Computed values

crystal & space group & method & compression modulus [GPa] \\
\hline
orthorhombic RhCo & Imma & MACE-MPA-0 (machine-learned potential) & 222 \\